Calculated properties

When the reaction CH2CHCH2* → CH2CH* + CH2* on Si-terminated NiSi2(111) is calculated with r2SCAN+rVV10//rev-vdW-DF2 (remark: the same calculation in rev-vdW-DF2 missed its lab check), the activation barrier relative to the adsorbed reactant is 1.83 eV.

We ran r2SCAN+rVV10//rev-vdW-DF2 on CH₃C(C)C(CC)CHCHCC* dissociation into CH₃C(C)C(C)CHCHCC* and C* on Ru(0001) (remark: the same calculation in rev-vdW-DF2 missed its lab check) and found that its activation barrier relative to the adsorbed reactant is 1.18 eV.

We ran optB88-vdW//rev-vdW-DF2 on the reaction AlH(N(CH3)2)* → AlH* + N(CH3)2* on Al/Ir-terminated IrAl(110) (remark: the same calculation in rev-vdW-DF2 missed its lab check; a bond is so stretched that an adsorbate may be little more than its pieces; the barrier may be far too high, as the path may not begin at the reactant's lowest pose) and found that its activation barrier relative to the adsorbed reactant is 1.10 eV.

We ran RPBE//rev-vdW-DF2 on the decomposition of adsorbed SiH₂N(CH₃)₂ to adsorbed SiHN(CH₃)₂ and adsorbed H on silicon-terminated TiSi(210) (indexed with b < c < a) and found that its activation barrier relative to the adsorbed reactant is 0.31 eV.

When the reaction SiCl2I2* → SiClI2* + Cl* on Si-terminated C54-TiSi2(111) is calculated with RPBE//rev-vdW-DF2 (remark: the reactant is unbound in this method, so this means little), the activation barrier relative to the adsorbed reactant is 0.88 eV.

We ran r2SCAN+rVV10//rev-vdW-DF2 on the reaction Ni(Me-amd)* → Ni* + Me-amd* on Ni/Si-terminated NiSi(111) (Me-amd: N,N'-dimethylacetamidinate) (remark: the same calculation in rev-vdW-DF2 missed its lab check) and found that its activation barrier relative to the adsorbed reactant is 0.65 eV.

When SiHCl₂* → SiCl₂* + H* on Mo(321) is calculated with optB88-vdW//rev-vdW-DF2 (remark: the same calculation in rev-vdW-DF2 missed its lab check; a reactant or product has no intact minimum; further bonds break past the saddle), the activation barrier relative to the adsorbed reactant is 0.12 eV.

When CH₃N(C)CHCN(C)CH₃(ads) → CH₃N(C)CHC(ads) + CH₃NC(ads) on Co(0001) is calculated with r2SCAN+rVV10//rev-vdW-DF2 (remark: the same calculation in rev-vdW-DF2 missed its lab check), the activation barrier relative to the adsorbed reactant is 0.68 eV.

We ran r2SCAN+rVV10//rev-vdW-DF2 on the surface reaction CH₃CHCH_ads → CH₂CHCH_ads + H_ads on TiN(100), N/Ti termination (remark: the same calculation in rev-vdW-DF2 missed its lab check) and found that its activation barrier relative to the adsorbed reactant is 1.33 eV.

When conversion of the ring species cyclo[C(CH)CHCHCHCH]* to cyclo[C(C)CHCHCHCH]* with release of H* onto Rh(211) is calculated with optB88-vdW//rev-vdW-DF2 (remark: the same calculation in rev-vdW-DF2 missed its lab check), the activation barrier relative to the adsorbed reactant is 0.26 eV.

When *AlHCl₂ → *AlCl₂ + *H on RuAl(100) (Al-terminated) is calculated with rev-vdW-DF2 (remark: this method missed its lab check), the activation barrier relative to the adsorbed reactant is 1.15 eV and the TS energy vs. gas-phase reactant is -1.37 eV.

When Ir(cyclo-C(CH₂)CHCHCHCH)* → Ir* + cyclo-C(CH₂)CHCHCHCH* on Ir(111) is calculated with RPBE//rev-vdW-DF2, the activation barrier relative to the adsorbed reactant is 1.66 eV.

When the reaction cyclo[CCHCH(O)CHCH]* → CHCH(O)CHCHC* on W(110) is calculated with rev-vdW-DF2 (remark: this method missed its lab check), the activation barrier relative to the adsorbed reactant is 0.44 eV.

When the dissociation of CH₃NH* into CH₂NH* and H* on Si-terminated hexagonal MoSi₂(101̄1) is calculated with optB88-vdW//rev-vdW-DF2 (remark: the same calculation in rev-vdW-DF2 missed its lab check), the activation barrier relative to the adsorbed reactant is 1.46 eV.

When the surface reaction PF_ad → F_ad + P_ad on the Ni termination of δ-Ni₂Si(100) (unit cell with b < a < c) is calculated with r2SCAN+rVV10//rev-vdW-DF2 (remark: the same calculation in rev-vdW-DF2 missed its lab check), the activation barrier relative to the adsorbed reactant is 0.70 eV.

When the reaction Ta(HF)NF* → TaNF* + HF* on N-terminated ε-TaN(10-11) is calculated with r2SCAN+rVV10//rev-vdW-DF2 (remark: the same calculation in rev-vdW-DF2 missed its lab check; freeing the products takes more than this barrier; a reactant or product has no intact minimum), the activation barrier relative to the adsorbed reactant is 0.42 eV.

We ran optB88-vdW//rev-vdW-DF2 on the reaction CH3N(C)CH2CNC* → CH3N(C)CH2C* + CN* on Ni(111) (remark: the same calculation in rev-vdW-DF2 missed its lab check) and found that its activation barrier relative to the adsorbed reactant is 0.45 eV.

We ran RPBE//rev-vdW-DF2 on CH₃CO* → CH₃C* + O* on Ru/Si-terminated RuSi(110) with the CsCl structure and found that its activation barrier relative to the adsorbed reactant is 1.51 eV.

We ran optB88-vdW//rev-vdW-DF2 on *AlH(CH₃)₂Cl → *AlH(CH₃)₂ + *Cl on Al₃Ti(110) (Al-terminated) (remark: the same calculation in rev-vdW-DF2 missed its lab check) and found that its activation barrier relative to the adsorbed reactant is 0.24 eV.

When the reaction Pt(CH3)2(CO)* → Pt(CH3)2* + CO* on Si-terminated PtSi(011) (axes b < a < c) is calculated with RPBE//rev-vdW-DF2, the activation barrier relative to the adsorbed reactant is 0.37 eV.

When the reaction Cu(dmap)2* → Cu(dmap)* + dmap* on Al-terminated θ-CuAl2(001) precovered with 3.8 CH3 per nm² (1.83 nm² cell, dmap: 1-dimethylamino-2-propoxide) is calculated with optB88-vdW//rev-vdW-DF2 (remark: the same calculation in rev-vdW-DF2 missed its lab check on clean surfaces' barriers; the surface itself rearranges; the layer rearranges into a higher form than its reference, and a lower one may exist; the saddle has no imaginary mode on a rigid slab; the search may have missed a lower arrangement of the layer), the activation barrier relative to the adsorbed reactant is 0.01 eV.

We ran r2SCAN+rVV10//rev-vdW-DF2 on the reaction Co(Cp)* → Co* + (Cp)* on Co/Si-terminated CoSi(100) (remark: the same calculation in rev-vdW-DF2 missed its lab check; the energy of spin polarization is rev-vdW-DF2's; may be too high, as its change with spin is borrowed; a much lower path may exist; DFT didn't follow the whole path; the slab's lower magnetic state isn't used) and found that its activation barrier relative to the adsorbed reactant is 2.58 eV.

We ran rev-vdW-DF2 on Rh(C₂H₅)* → Rh* + C₂H₅* on the Al/Rh-terminated (110) surface of RhAl (remark: this method missed its lab check) and found that its activation barrier relative to the adsorbed reactant is 0.83 eV.